Calculated properties

[r2SCAN ΔSCF on r2SCAN+rVV10 geometries] α-cristobalite SiO2(101) surface with 4.9 single silanol groups per nm², C atom (in C4H10AlO4; bonded to 3 H and O) of the adsorbed product of the step O-AlMe(OiPr)* + O3 → O-Al(OiPr)(OOOMe)* (earlier: AlMe2(OiPr) monomer binds at O-H and loses Me as CH4), at a coverage of 0.61/nm² (remark: not checked against measurements; the product may have lower forms): chemical shift of the carbon 1s binding energy relative to carbon bound to 3 H and Al in dimethylaluminium isopropoxide vapour = 3.10 eV, initial-state part of the C 1s shift (relative to C bonded to 3 H and Al in gaseous AlMe2(OiPr)) = 3.25 eV, final-state (screening) part of the C 1s shift (relative to C bonded to 3 H and Al in gaseous AlMe2(OiPr)) = -0.15 eV